Simulation summary

| Compound | Space group | System | Method | Result |
|---|---|---|---|---|
| Cr4GaC2As | P-6m2 | - | r²SCAN | atomic volume 11.9 Å^3/atom |
| Y2RhPt3Si4 | P-4m2 | - | r²SCAN | average net Bader charge per Y atom 1.80 e; average net Bader charge per Rh atom -0.85 e; average net Bader charge per Pt atom -2.11 e; average net Bader charge per Si atom 0.89 e |
| CaAuSi | C2/m | - | r²SCAN | atomic volume 20.3 Å^3/atom |
| Fe2Co2Ni3 | C2/m | - | r²SCAN | on-site magnetic moment m_Fe 3.03 Bohr magnetons; on-site magnetic moment m_Co 1.97 Bohr magnetons |
| CuMn3O8 | R-3m | - | r2SCAN+U | Fermi-level density of states 0.031 per eV per atom |
| HgBiSb | C2/m | antimony-121 Mössbauer spectra | r2SCAN+rVV10 | Sb Mössbauer isomer shift with respect to InSb -1.80 mm/s; Sb quadrupole coupling constant -1.48 mm/s; electric field gradient Vzz at Sb 3.38 ×10²¹ V/m²; electric field gradient asymmetry η at the antimony nucleus 0.09 |
| LaIrPF | P4/nmm | - | r²SCAN | NN Ir–P separation 2.39 Å; NN La–F separation 2.58 Å |
| Au2SbTe | R3m | - | r²SCAN | width of the hyperbolic region 0.00 eV; mean interband ε″ (800–2500 nm) 66 |